[TPSS] cubic AuSbSr2 (space group Fm-3m, No. 225): heat of formation = -0.93 eV/atom
[DFT (LDA)] tetragonal sodium indate (space group I-42d, No. 122): volume per atom = 14.7 Å3/atom